- rock-salt BrRb (space group Fm-3m): hybrid DFT (HSE06) calculated VBM–CBM gap 5.53 eV [measured: band gap 7.7 eV (single crystal)]
- BaO7Sr2Ti2 (space group I4/mmm): DFT (r2SCAN) calculated VBM–CBM gap 2.26 eV
- Lu2O4Sr (space group Cmcm): DD-r2SCANH with spin-orbit coupling calculated VBM–CBM gap 5.81 eV
- FeO (space group I41/acd): r2SCAN+U calculated VBM–CBM gap 1.57 eV
- Be2H7La (space group R-3m): DFT (r2SCAN) calculated VBM–CBM gap 2.88 eV
- CsTaTe3 (space group Cmc21): DFT (r2SCAN) calculated VBM–CBM gap 0.00 eV
- stannite-type Cu2S4SnZn: HSE06 with spin-orbit coupling calculated VBM–CBM gap 1.15 eV
- LaAc3Te6 (space group R-3c): hybrid DFT (HSE06) calculated VBM–CBM gap 1.67 eV